Computed values

At the DFT (PBEsol) level, orthorhombic Cu2YZn3 [Cmmm] (remark: without LO-TO splitting) shows a maximum zone-center phonon frequency (no LO-TO splitting) of 257 cm^-1.

At the r2SCAN meta-GGA level, orthorhombic HfO4Sn [Cmmm] (at 9 gigapascals) (remark: without LO-TO splitting) shows a maximum zone-center phonon frequency (no LO-TO splitting) of 832 cm^-1.

At the r2SCAN meta-GGA level, Sr3SSe2 [P-3m1] (at 1 GPa) (remark: without LO-TO splitting) shows a maximum zone-center phonon frequency (no LO-TO splitting) of 241 cm^-1.

According to DFT (PBEsol), orthorhombic gallium(II) sulfide (GaS) [Pnnm] (remark: without LO-TO splitting) has a maximum zone-center phonon frequency (no LO-TO splitting) of 389 cm^-1. Experiment gives GaS (β, P63/mmc) a highest zone-centre phonon of 360.7 cm⁻¹ (298 K, A1g mode, Raman).

At the r2SCAN meta-GGA level, trigonal Al2NP [P3m1] (at 7.5 gigapascals) (remark: without LO-TO splitting) shows a maximum zone-center phonon frequency (no LO-TO splitting) of 703 cm^-1.

According to r2SCAN meta-GGA, orthorhombic CaRh4Sn4Sr [Cmmm] (-1.5% uniaxial strain parallel to [001]) (remark: without LO-TO splitting) has a maximum zone-center phonon frequency (no LO-TO splitting) of 233 cm^-1.

According to HSE06 hybrid DFT, tetragonal CoIrSi2Y [I-4m2] (remark: without LO-TO splitting) has a maximum zone-center phonon frequency (no LO-TO splitting) of 464 cm^-1.

According to HSE06 hybrid DFT, SrSnF6 [Fm-3m] (remark: without LO-TO splitting) has a maximum zone-center phonon frequency (no LO-TO splitting) of 617 cm^-1.

According to DFT (PBEsol), cubic AuBaPSr [F-43m] (remark: without LO-TO splitting) has a maximum zone-center phonon frequency (no LO-TO splitting) of 151 cm^-1.

According to r2SCAN meta-GGA, orthorhombic AgSSeY [Cmm2] (under uniaxial strain of +2.25% in the [010] direction, other dimensions fixed) (remark: without LO-TO splitting) has a maximum zone-center phonon frequency (no LO-TO splitting) of 296 cm^-1.

At the DFT-LDA level, VWN2 [Pmm2] (remark: without LO-TO splitting) shows a maximum zone-center phonon frequency (no LO-TO splitting) of 670 cm^-1.

According to DFT (PBEsol), rhombohedral CrV4 [R-3m] (remark: without LO-TO splitting) has a maximum zone-center phonon frequency (no LO-TO splitting) of 280 cm^-1.

At the r2SCAN meta-GGA level, HfTiMnNi [P4mm] (remark: without LO-TO splitting) shows a maximum zone-center phonon frequency (no LO-TO splitting) of 317 cm^-1.

According to PET-OMAD-S (machine-learned potential), CrB-type vanadium monoboride (-1.6% uniaxial strain parallel to [010]) (remark: without LO-TO splitting) has a maximum zone-center phonon frequency (no LO-TO splitting) of 780 cm^-1.

According to PET-OMat-S (machine-learned potential), tetragonal Al4Pd5Zn [P4/mmm] (remark: without LO-TO splitting) has a maximum zone-center phonon frequency (no LO-TO splitting) of 301 cm^-1.

According to r2SCAN meta-GGA, orthorhombic Al2GaN3 [Imm2] (at 9 gigapascals) (remark: without LO-TO splitting) has a maximum zone-center phonon frequency (no LO-TO splitting) of 777 cm^-1.

According to HSE06 hybrid DFT, tetragonal Al3Pt2 [I4/mmm] (with the lattice vectors of Co2Al3) (remark: without LO-TO splitting) has a maximum zone-center phonon frequency (no LO-TO splitting) of 448 cm^-1.

According to r²SCAN+D3(BJ), tetragonal CuLiNaPS4 [I-4] (remark: without LO-TO splitting) has a maximum zone-center phonon frequency (no LO-TO splitting) of 533 cm^-1.

According to DFT (PBEsol), tetragonal GeMoSi [I4mm] (remark: without LO-TO splitting) has a maximum zone-center phonon frequency (no LO-TO splitting) of 362 cm^-1.

At the DFT-LDA level, monoclinic zirconium trisulfide (ZrS3) [P21/m] (-1% uniaxial strain parallel to [100]) (remark: without LO-TO splitting) shows a maximum zone-center phonon frequency (no LO-TO splitting) of 503 cm^-1. When unstrained ZrS3 (ZrSe3 type, P21/m) is measured, the highest zone-centre phonon is 530 cm⁻¹ (Ag mode, S-S pair stretch, Raman).

At the r2SCAN meta-GGA level, brookite TiO2 [Pbca] (-0.8% uniaxial strain along [001]) (remark: without LO-TO splitting) shows a maximum zone-center phonon frequency (no LO-TO splitting) of 866 cm^-1. Experiment gives unstrained TiO2 (rutile, P42/mnm) a highest zone-centre phonon of 826 cm⁻¹ (B2g, highest Raman-active mode).

According to LDA+U, trigonal Al2Mg2Se3Te2 [P-3m1] (remark: without LO-TO splitting) has a maximum zone-center phonon frequency (no LO-TO splitting) of 462 cm^-1.

According to r²SCAN+D4, rhombohedral CaClNSr [R3m] (remark: without LO-TO splitting) has a maximum zone-center phonon frequency (no LO-TO splitting) of 421 cm^-1.

At the PBEsol+D3(BJ) level, trigonal Bi2CdK2Sn [P3m1] (remark: without LO-TO splitting) shows a maximum zone-center phonon frequency (no LO-TO splitting) of 159 cm^-1.